First-principles data

crystal & symmetry & case & theory & remark & d(Ru–Al) of the most stretched bond at tensile strain ε = 15% [Å] & d(Ru–Al) of the most stretched bond at tensile strain ε = 17.5% [Å] & d(Ru–Al) of the most stretched bond at tensile strain ε = 20% [Å] & d(Ru–Al) of the most stretched bond at tensile strain ε = 22.5% [Å] & d(Ru–Al) of the most stretched bond at tensile strain ε = 25% [Å] & d(Ru–Al) of the most stretched bond at tensile strain ε = 27.5% [Å] \\
\hline
cubic Ru-Al compound RuAl & Pm-3m, cubic & under uniaxial tension along [111], all other stress components relaxed & r2SCAN & run without spin, though a magnetic state lies lower at the highest stress; past the first instability in r2SCAN & 2.969 & 3.033 & 3.098 & 3.162 & 3.227 & 3.292 \\